Computed values

Formula	Case	Theory	Remark	Result
a 6-atom Ta cluster on TiN(111), with a full layer of O in the places of the next N	lowest form found, unreacted with the surface	RPBE	the same calculation in r2SCAN+rVV10 missed its lab check; a larger cell may hold a lower, longer shape; rests on an intact structure that is metastable against reacting with the surface; an idealized termination	per-atom dissociation energy of the supported cluster into isolated adatoms 0.17 eV; adatom detachment energy (one atom, final state an isolated adatom) 1.05 eV; E_form per atom (vs. bulk metal) 2.02 eV; mean adsorption energy per atom relative to free atoms (positive = exothermic) 5.45 eV; dissociation energy into adsorbed 3-atom and 3-atom clusters 3.24 eV
Sb3 cluster on H-terminated Si(111) (one H per top Si atom)	most favorable adsorption geometry found, cluster unreacted with the surface	GGA-PBEsol	the same calculation in r2SCAN+rVV10 missed its lab check; rests on an intact structure that is metastable against reacting with the surface	per-atom dissociation energy of the supported cluster into isolated adatoms 1.99 eV; adatom detachment energy (one atom, final state an isolated adatom) 2.62 eV; mean adsorption energy per atom relative to free atoms (positive = exothermic) 2.12 eV